First-principles data

[HSE06 on r2SCAN geometries] non-crystalline In–Ga–Zn oxide with [In]:[Ga]:[Zn] = 1:3:2, O atom (bonded to 2 Ga and 1 Zn; 2.57 Å from the defect) at an O vacancy holding one H (charge +1; as H on metal; the missing O was bonded to 3 Ga; nearest metals Ga at 1.7 Å, Ga at 1.9 Å, Ga at 2.0 Å, Zn at 3.5 Å and Zn at 3.5 Å) (remark: such values missed their lab check; a learned potential made the glass): quadrupole coupling C_Q of ¹⁷O = 5.18 MHz
[LAK on r2SCAN geometries] InGaZnO4 in a low-density amorphous state at 5.24 g/cm³, O atom (bonded to 1 In, 1 Ga and 1 Zn at 1.81 to 2.08 Å), defect-free, melt-quenched sample 1 (remark: such values missed their lab check; a learned potential made the glass): quadrupole coupling C_Q of ¹⁷O = -4.37 MHz
[LAK on r2SCAN geometries] non-crystalline In–Ga–Zn oxide with [In]:[Ga]:[Zn] = 2:1:1, O atom (bonded to 4 In; 2.62 Å from the defect) at an O vacancy (charge +2; the missing O was bonded to 3 In and 1 Zn; nearest metals In at 2.2 Å, In at 2.6 Å, Zn at 2.7 Å, In at 2.7 Å and In at 3.3 Å) (remark: such values missed their lab check; a learned potential made the glass; includes a lasting rearrangement of the glass): quadrupole coupling C_Q of ¹⁷O = 2.82 MHz
[r2SCAN meta-GGA] non-crystalline In–Ga–Zn oxide with [In]:[Ga]:[Zn] = 3:1:2, O atom (bonded to 2 In, 1 Ga and 1 Zn at 1.80 to 2.28 Å), defect-free, melt-quenched sample 6 (remark: such values missed their lab check; a learned potential made the glass): quadrupole coupling C_Q of ¹⁷O = -2.02 MHz, field-gradient asymmetry η = 0.69
[r2SCAN meta-GGA] non-crystalline In–Ga–Zn oxide with [In]:[Ga]:[Zn] = 1:1:4, O atom (bonded to 4 Zn at 1.94 to 2.27 Å), defect-free, melt-quenched sample 3 (remark: such values missed their lab check; a learned potential made the glass; the sign means little, as η is near 1): quadrupole coupling C_Q of ¹⁷O = 2.36 MHz, field-gradient asymmetry η = 0.95
[LAK on r2SCAN geometries] amorphous In-Ga-Zn oxide (In:Ga:Zn = 4:2:3), O atom (bonded to 1 In and 3 Zn; 2.78 Å from the defect) at an O vacancy holding two H (charge 0; as two H on metals; the missing O was bonded to 3 In and 1 Zn; nearest metals Zn at 2.1 Å, In at 2.2 Å, In at 2.3 Å, In at 2.5 Å and Zn at 3.1 Å) (remark: such values missed their lab check; a learned potential made the glass): quadrupole coupling C_Q of ¹⁷O = 3.00 MHz
[LAK on r2SCAN geometries] non-crystalline In–Ga–Zn oxide with [In]:[Ga]:[Zn] = 5:1:6, O atom (bonded to 1 In, 1 Ga and 1 Zn; 3.81 Å from the defect) at interstitial H (charge -1; as a hydroxyl; nearest metals Zn at 2.4 Å, Zn at 2.5 Å, In at 2.7 Å, Zn at 2.9 Å and Zn at 3.3 Å) (remark: such values missed their lab check; a learned potential made the glass; it may ionize in a larger cell; metals trap two of the electrons, and in HSE06 such forms are almost never as stable as charge +1; the sign means little, as η is near 1): quadrupole coupling C_Q of ¹⁷O = -3.16 MHz
[HSE06 on r2SCAN geometries] amorphous In2O3, O atom (bonded to 4 In; 3.38 Å from the defect) at an O vacancy holding two H (charge +2; as one H on metal and a hydroxyl; the missing O was bonded to 4 In; nearest metals In at 2.0 Å, In at 2.3 Å, In at 2.4 Å, In at 3.0 Å and In at 3.7 Å) (remark: such values missed their lab check; a learned potential made the glass): quadrupole coupling C_Q of ¹⁷O = 2.25 MHz
[r2SCAN meta-GGA] non-crystalline In–Ga–Zn oxide with [In]:[Ga]:[Zn] = 5:1:3, O atom (bonded to 3 In and 1 Zn; 2.64 Å from the defect) (the higher in coupling of 2 such) at an O vacancy holding one H (charge +1; as H on metal; the missing O was bonded to 3 In and 1 Ga; nearest metals Ga at 1.8 Å, In at 2.2 Å, In at 2.3 Å, In at 2.3 Å and In at 3.4 Å) (remark: such values missed their lab check; a learned potential made the glass): quadrupole coupling C_Q of ¹⁷O = 4.34 MHz, field-gradient asymmetry η = 0.07
[HSE06 on r2SCAN geometries] amorphous In-Ga-Zn oxide (In:Ga:Zn = 1:1:2), O atom (bonded to 1 Ga and 3 Zn; 2.87 Å from the defect) at an O vacancy (charge 0; the missing O was bonded to 2 Ga and 1 Zn; nearest metals Ga at 1.4 Å, Ga at 1.4 Å, Zn at 2.1 Å, In at 3.1 Å and Zn at 3.2 Å) (remark: such values missed their lab check; a learned potential made the glass): quadrupole coupling C_Q of ¹⁷O = -2.69 MHz
[LAK on r2SCAN geometries] non-crystalline In–Ga–Zn oxide with [In]:[Ga]:[Zn] = 2:1:2, O atom (bonded to 1 In, 1 Ga and 1 Zn at 1.82 to 2.19 Å), defect-free, melt-quenched sample 1 (remark: such values missed their lab check; a learned potential made the glass): quadrupole coupling C_Q of ¹⁷O = -3.36 MHz
[r2SCAN meta-GGA] In-Ga-O in the amorphous phase (In:Ga at. ratio 3:1), O atom (neighbours Ga at 1.88 Å (which has 4 O), Ga at 1.91 Å (4 O), In at 2.19 Å (5 O), In at 2.55 Å (6 O); 2.25 Å from the defect) at an O vacancy (charge +2; the missing O was bonded to 4 In and 1 Ga; nearest metals Ga at 2.2 Å, In at 2.2 Å, In at 2.4 Å, In at 2.5 Å and In at 2.6 Å) (remark: such values missed their lab check; a learned potential made the glass; includes a lasting rearrangement of the glass): quadrupole coupling C_Q of ¹⁷O = -2.39 MHz, field-gradient asymmetry η = 0.75
[LAK on r2SCAN geometries] amorphous Ga2O3, O atom (bonded to 3 Ga; 2.91 Å from the defect) at an O vacancy holding one H (charge +1; as H on metal; the missing O was bonded to 3 Ga; nearest metals Ga at 1.7 Å, Ga at 2.0 Å, Ga at 2.0 Å, Ga at 2.9 Å and Ga at 3.1 Å) (remark: such values missed their lab check; a learned potential made the glass): quadrupole coupling C_Q of ¹⁷O = 5.19 MHz
[r2SCAN meta-GGA] non-crystalline In–Ga–Zn oxide with [In]:[Ga]:[Zn] = 3:1:1, O atom (bonded to 4 In; 2.87 Å from the defect) at an O vacancy holding two H (charge +2; as one H on metal and a hydroxyl; the missing O was bonded to 3 In and 1 Ga; nearest metals Ga at 1.7 Å, In at 2.3 Å, In at 2.6 Å, In at 2.9 Å and In at 3.3 Å) (remark: such values missed their lab check; a learned potential made the glass): quadrupole coupling C_Q of ¹⁷O = 3.40 MHz, field-gradient asymmetry η = 0.87
[LAK on r2SCAN geometries] amorphous In-Zn oxide (In:Zn = 1:1), O atom (bonded to 2 In and 2 Zn; 3.30 Å from the defect) at interstitial H (charge -1; as H on metal; nearest metals In at 1.8 Å, Zn at 2.3 Å, Zn at 2.7 Å, Zn at 2.9 Å and Zn at 3.0 Å) (remark: such values missed their lab check; a learned potential made the glass; usually not the lowest form at this charge; includes a lasting rearrangement of the glass): quadrupole coupling C_Q of ¹⁷O = -1.22 MHz
[r2SCAN meta-GGA] non-crystalline In–Ga–Zn oxide with [In]:[Ga]:[Zn] = 1:3:6, O atom (bonded to 1 In, 1 Ga and 2 Zn; 3.81 Å from the defect) at interstitial H (charge -1; as a hydroxyl; nearest metals Zn at 2.5 Å, Ga at 2.5 Å, In at 2.6 Å, Zn at 2.6 Å and Zn at 2.9 Å) (remark: such values missed their lab check; a learned potential made the glass; metals trap two of the electrons, and in HSE06 such forms are almost never as stable as charge +1; includes a lasting rearrangement of the glass): quadrupole coupling C_Q of ¹⁷O = 3.21 MHz, field-gradient asymmetry η = 0.74